| formula | space group | case | functional | remark | minimum interatomic distance r_min for Zr-Zr pairs [Å] | minimum interatomic distance r_min for Zr-Si pairs [Å] | minimum interatomic distance r_min for Si-Si pairs [Å] |
|---|---|---|---|---|---|---|---|
| Si2Zr | Cmcm | Si randomly substituted for Zr, 5.9 per 100 lattice sites, or 18% of the Zr sites | PBEsol | many defects may have changed form on relaxing; not fully relaxed | 3.43 | 2.63 | 2.26 |